DFT results

ordered InP0.6As0.4 in C2, no. 5 by DFT-r2SCAN (remark: without LO-TO splitting) → highest-frequency Γ mode without LO–TO splitting 329 cm⁻¹